Calculated properties

DFT-HSE06 run on CaF2 (Fm-3m), Be–vacancy pair moving on the Ca sublattice, path: the lowest for long-range travel, charge -2 (remark: not checked against measurements) finished: ΔP_min, lowest principal value of the transition-state elastic dipole tensor less the orientational average of the ground-state one (P > 0 for expansion) = -3.3 eV, ΔP2 (ΔP1 ≤ ΔP2 ≤ ΔP3), principal values of the saddle-point elastic dipole minus the orientation-averaged ground-state dipole, positive = expansive = 4.9 eV, maximum eigenvalue of the elastic dipole difference P_saddle − ⟨Pgs⟩, with ⟨ ⟩ the average over orientations (positive = expansive) = 12.4 eV
DFT-r2SCAN run on zinc blende GaP, Br hopping between interstitial positions, path: the lowest for long-range travel, charge +1 (remark: not checked against measurements) finished: ΔP_min, lowest principal value of the transition-state elastic dipole tensor less the orientational average of the ground-state one (P > 0 for expansion) = -1.8 eV, ΔP2 (ΔP1 ≤ ΔP2 ≤ ΔP3), principal values of the saddle-point elastic dipole minus the orientation-averaged ground-state dipole, positive = expansive = 0.4 eV, maximum eigenvalue of the elastic dipole difference P_saddle − ⟨Pgs⟩, with ⟨ ⟩ the average over orientations (positive = expansive) = 8.3 eV